Calculated properties

Task: estimate the transition-state theory on r2SCAN+rVV10 (no better than guessing on published processes) result for the initial uptake of bis(ethylcyclopentadienyl)ruthenium after the inhibitor acetylacetone (enol) (100 Pa; a full layer wherever it stays) on adsorbate-free Mo(110) against model SiOCH (methylated a-SiO2, 2.8 Si-bound CH3 and 1.4 OH per square nanometre) (precursor partial pressure 10 Pa) (remark: this method missed its lab check on sticking probabilities; first steps on ideal surfaces, not a film's selectivity; one patch of a glass that a learned potential made; the limits are for a further step that takes 1 s or no time; the slab may have a lower form; this approach missed its lab check on selectivity; uptake on Mo(110) may be too high; uptake on SiOCH may be too high).
Answer: lower limit of log10 of the uptake rate on Mo(110) over that on SiOCH (150 °C) -7.5 and upper limit of log10 of the uptake rate on Mo(110) over that on SiOCH (150 °C) -3.5